Within r2SCAN+rVV10, AlMe2(OiPr) adsorbed on bare RuAl(110) (molecular adsorption, coverage 1.00 nm⁻²) (remark: this method missed its lab check; counts from the monomer, though the vapour can be largely dimers; at best metastable, as a reacted form is lower in r2SCAN+rVV10) is found to have an E$_{ad}$ (negative values indicate attraction to the surface) of -2.82 eV. HfCl4 adsorbed on bare zinc-blende ZnS(110) (molecular adsorption, coverage 0.82 nm⁻²) was studied in ωB97M-V//r2SCAN+rVV10 (remark: the same calculation in r2SCAN+rVV10 missed its lab check), where its E$_{ad}$ (negative values indicate attraction to the surface) equals -1.39 eV.